{"compound": "monoclinic In₈PAs₃Sb₄", "space_group": "#6", "method": "DFT-PBEsol", "calculated gap between filled and empty levels [eV]": 0.000}